Calculated properties

Q: What does GLLB-SC give for ferroelectric NaNO₂ (-1% biaxial strain in the (010) plane)?
A: The average electron effective mass is 2.88 m_e.

Task: estimate the GLLB-SC result for GaAl₂P₂As (space group P3m1, #156) (+2% biaxial strain in the (0001) plane).
Answer: average electron effective mass 0.17 m_e

Q: What does LAK give for Mg₂SiO₄ (space group Fd3̄m, #227) (+2.4% uniaxial strain along [001])?
A: The average electron effective mass is 0.40 m_e.

Task: estimate the DFT-r2SCAN result for Ga2AlN3 (space group P3m1) (+3% biaxial strain in the (0001) plane, other dimensions held).
Answer: average electron effective mass 0.19 m_e